DFT results

Crystal & Space group & Case & Method & V/N [A^3/atom] \\
\hline
ScNbO$_4$ & P$\bar{4}$m2, No. 115 & external pressure of 4 GPa & PET-OMat-S+D3(BJ) (machine-learned potential) & 10.5 \\
ZrPtS$_4$ & P2/m, No. 10 & -4.5% axial strain in the [010] direction & PBE+D3(BJ) & 19.3 \\